First-principles data

compound & symmetry & functional & result \\
\hline
Y8CoGa2 & C2/m & DFT-r2SCAN & avg. Bader charge (Y) 1.01 e; avg. Bader charge (Co) -2.92 e; avg. Bader charge (Ga) -2.47 e \\
Ca$_{2}$CuTaO$_{6}$ & P2$_{1}$/m & DFT-r2SCAN & avg. Bader charge (Ca) 1.61 e; avg. Bader charge (Cu) 1.32 e; avg. Bader charge (Ta) 2.98 e; avg. Bader charge (O) -1.25 e \\
Rh6IrPd & C2/m & DFT-r2SCAN & avg. Bader charge (Rh) 0.04 e; avg. Bader charge (Ir) -0.13 e; avg. Bader charge (Pd) -0.10 e \\
CaRhPtAl5 & Imm2 & DFT-r2SCAN & avg. Bader charge (Ca) 1.42 e; avg. Bader charge (Rh) -4.08 e; avg. Bader charge (Pt) -4.15 e; avg. Bader charge (Al) 1.36 e \\
Hf$_{4}$AgIn & Cmmm & DFT-r2SCAN & avg. Bader charge (Hf) 0.54 e; avg. Bader charge (Ag) -1.06 e; avg. Bader charge (In) -0.74 e \\
Ca2Zn2Ge3 & Cmcm & DFT-r2SCAN & avg. Bader charge (Ca) 1.36 e; avg. Bader charge (Zn) 0.07 e; avg. Bader charge (Ge) -0.96 e \\
Sr$_{8}$Rh$_{3}$RuO$_{16}$ & I$\bar{4}$ & DFT-r2SCAN & avg. Bader charge (Sr) 1.60 e; avg. Bader charge (Rh) 1.54 e; avg. Bader charge (Ru) 2.01 e; avg. Bader charge (O) -1.21 e \\
Ca$_{2}$CuSn & P4/mmm & DFT-r2SCAN & avg. Bader charge (Ca) 1.31 e; avg. Bader charge (Cu) -1.28 e; avg. Bader charge (Sn) -1.33 e \\